Simulation summary

With r2SCAN+SOC, we obtain for Ir3Ag [P4/mmm] a DOS near EF (about ±0.2 eV) of 0.705 states/eV per atom and an average electron speed at the Fermi level of 4.891 10⁵ m/s.